First-principles data

hexagonal gallium(III) nitride, vacancy–Mn defect pair (V_N–Mn_Ga), net spin 5 μB at charge 0 and 4 μB at charge -1 by HSE (remark: such values missed their lab check) -> spectral width of the emission at T = 0 K (h⁺ capture, initial q = -1) 0.39 eV
wurtzite-type Al0.67Sc0.33N(0001) capacitor with Ti-terminated TiN(111) electrodes at zero bias, 8 cation planes thick, ordered alloy with zigzag chains of the rarer cation, rock-salt TiN strained to fit the film, single domain, with 1/3 F added for each outermost cation at its top interface, polarized away from the top interface by r2SCAN+rVV10 (remark: not checked against measurements; the electrode is strained by up to 5.6%; an interface reacted; includes any change in the interface's reconstruction) -> energy change from the stoichiometric interface (relative to F2 at 0 K, uncorrected) -3.75 eV per F added
inward diffusion of H at the Ru(10-11) surface, the most weakly bound atom of an adsorbed layer of 15.1 H atoms/nm² (10 per cell), with the others left on the surface, from its most stable site up to 2.15 Å deep to that 2.15 to 4.3 Å deep by BEEF-vdW on rescaled rev-vdW-DF2 geometries (remark: not checked against measurements; not the effective barrier, as the route passes a lower minimum that would trap the atom) -> energy of the saddle point relative to the starting site, without zero-point energy 0.49 eV
Ag-for-Al substitution at the Σ5 (310)[001] symmetric tilt grain boundary in RhAl of CsCl type, one solute atom per 0.84 nm² by GGA-PBEsol (remark: not checked against measurements) -> solute-induced change in the work of separation per solute atom in the Rice-Wang model, solute staying where cleavage leaves it (negative = embrittling) 0.11 eV
alpha-quartz silicon dioxide, Zr–B defect pair (Zr_Si–B_Si), charge 0, spin 1/2, about C1 symmetry, nucleus: Zr with 5 O at 1.91 to 2.84 Å, part of the defect, 2.06 Å from the atom with the most spin by r2SCAN on HSE06 geometries (remark: the isotropic part is numerically unsure by about 3 MHz; the isotropic part lacks core polarization; in a test radical the isotropic part was over 25% off the all-electron value) -> ⁹¹Zr isotropic hyperfine coupling constant 0.72 MHz
reaction TiI4* → TiI3* + I* on Al-terminated γ-TiAl(110) precovered with 17.5 Al per nm², 1.37 nm² cell by harmonic transition-state theory on rev-vdW-DF2 (remark: this method missed its lab check on clean surfaces' barriers; an adsorbed state may be short-lived; it may split as it lands; may be too fast, as any rise to the separated fragments isn't counted; DFT didn't follow the whole path) -> log10 k_fwd (s⁻¹) at 200 °C 11.9, log10 k_fwd (s⁻¹) at 300 °C 12.0, log10 k_fwd (s⁻¹) at 400 °C 12.0
monoclinic hafnium dioxide in P21/c, #14, F–Ca defect pair (F_i–Ca_Hf), net spin 1 μB at charge -2 and 0 μB at charge -3, in a metastable form at charge -2 by HISS (remark: one charge is never the lowest (negative U); such values missed their lab check) -> vertical transition energy for radiative electron capture, initial charge state -2 2.37 eV, vertical excitation energy from the defect level to the CBM, initial charge state -3 5.85 eV
acetylacetone (enol) adsorbed on diamond(111), with one H on each top C atom, coverage 1.14 per nm², intact by RPBE-D3//r2SCAN+rVV10 (remark: not checked against measurements) -> adsorption energy (negative if bound) -0.46 eV
initially clean Ir(100) after adsorption of 6.8 S atoms per nm², 1.18 nm² cell by r2SCAN+rVV10 (remark: from a provisional projection) -> initial-state average ICOHP of the back bonds to Ir left unbroken, for surface Ir that gains 2 added S neighbors -1.62 eV, ⟨ICOHP⟩ of intact Ir–Ir backbonds, after modification, surface Ir with 2 added S -1.37 eV
tungsten monocarbide in P-6m2, #187, vacancy-mediated Rh diffusion, on W's site, paired with a vacancy of W by r²SCAN (remark: not checked against measurements) -> binding energy of the solute–vacancy pair (positive values mean binding) 0.64 eV
O interstitial near the m-HfO2(001)/a-SiO2 interface, 5.2 Å into the amorphous SiO2 from interface 2, bonded to 1 O + 2 Si at charge +1, bonded to 2 Si at charge -2 by r²SCAN (remark: one site in one model; the defect moves or rebonds away from this site; not converged with the cell's size; the same calculation in HSE06 missed its lab check) -> effective U for charge state -1 -0.91 eV
alpha-bismuth(III) telluride, substitutional Sn on the Te site, on the 6c site with 3 Bi + 2 Te neighbours at a mean 3.36 Å by DD-RSH-CAM (remark: this charge state isn't settled) -> nearest-neighbour Sn–Te distance, charge state 0 2.98 angstrom, displacement of Sn from the lattice site in charge state 0 0.54 angstrom